Calculated properties

At the DFT-r2SCAN level, orthorhombic In$_4$AlP$_2$Sb$_3$ (Imm2, No. 44) shows a cell volume per atom of 29.9 Å³ per atom.